Task: estimate the r²SCAN+rVV10//rev-vdW-DF2 result for adsorbed Al(C2H5)2Cl on θ-CuAl2(101) with mixed Al/Cu termination (remark: the same calculation in rev-vdW-DF2 missed its lab check).
Answer: adsorption energy ΔE_ads (exothermic negative) -1.68 eV and ΔEf [Al(s), CH4(g), HCl(g), H2(g) reference] 0.34 eV